First-principles data

formula  space group  case  functional  magnetic moment [μB per atom]  experiment
VMnAlC  P-6m2  -  GGA-PBE  0.33  -
CoRhAl2  P4/mmm  -  optB86b-vdW  0.05  -
LaMnSi  P4/nmm  spins alternating (110) planes  LDA  0.00  LaMnSi (PbFCl type, P4/nmm): saturation moment per atom = 0.08 μB
NiWO4  P2/c  spins alternating (001) planes  PBE+U  0.00  -